DFT results

* amorphous HfO2 with 6.7 OH per nm², bis(cyclopentadienyl)dihydridomolybdenum adsorbed, 1.19 nm² cell: transition-state theory on HSE06-D3(BJ)//r²SCAN+rVV10 (remark: not checked against measurements; one patch of a glass that a learned potential made) Arrhenius activation energy of molecular desorption at 250 °C 1.51 eV, log10 of the molecular desorption rate constant in s⁻¹ at 150 °C -0.5, log10 of the molecular desorption rate constant in s⁻¹ at 250 °C 3.0, log10 of the molecular desorption rate constant in s⁻¹ at 350 °C 5.3, log10 of the molecular desorption rate constant in s⁻¹ at 450 °C 6.9